crystal	symmetry	case	theory	CBM depth below vacuum [eV]
orthorhombic Cu₂O₃ (copper(III) oxide)	Fdd2, No. 43	(010) facet, thickness t = 14.9 Å	LDA+U	7.1
rhombohedral ordered CdS₀.₄Se₀.₆ (11-20) surface	R3m, No. 160	thickness t = 8.5 Å	DFT (PBEsol)	4.3
monoclinic Cu₂CdSiS₃Se (010) surface	Cm, No. 8	thickness t = 7.7 Å	HISS	3.8
cubic potassium hexafluorogermanate (110) surface	-	thickness t = 11.6 Å	DFT (r2SCAN)	1.8
tetragonal AcZn₂VN₄ (100) surface	I-42m, No. 121	thickness t = 10.7 Å	DFT (r2SCAN)	4.1
Tl5Br4I	C2/m	(110) surface, 8.9 Å film	hybrid DFT (HSE06)	2.4
monoclinic Mg₂Nb₂O₇ (010) surface	C2/m, No. 12	thickness t = 8.7 Å	r2SCAN+rVV10	3.2
monoclinic ordered Sn₀.₅Ge₀.₅Sb₂Te₄	C2/m, No. 12	2D sheet, N = 2 layers	DFT (LDA)	4.3
monoclinic SiGe₂N₄ (010) surface	P2₁/m, No. 11	thickness t = 6.0 Å	DFT (PBEsol)	4.9
NiSiSe	-	(100)-oriented film, ca. 8 Å thick, outermost selenium exchanged for sulfur	DFT (r2SCAN)	4.7
orthorhombic K₂AgVS₄ (010) surface	Fddd, No. 70	thickness t = 12.8 Å	DFT (r2SCAN)	3.9
monoclinic ordered Cd₀.₆Zn₀.₄S₀.₆Te₀.₄ (010) surface	Cm, No. 8	thickness t = 4.2 Å	hybrid DFT (HSE06)	3.2
PbF₃	-	(001)-oriented film, ~9 Å thick	MVS	5.4
vacancy-ordered double perovskite Cs2TeBr6	Fm-3m	(111) surface, 12.6 Å film	DFT (PBEsol)	3.9
orthorhombic CaMgSb₂ (100) surface	Pmmn, No. 59	thickness t = 4.4 Å	vdW-DF-cx	3.7
monoclinic AgCrO₃F	C2/m, No. 12	2D sheet, N = 2 layers	r2SCAN+rVV10	6.1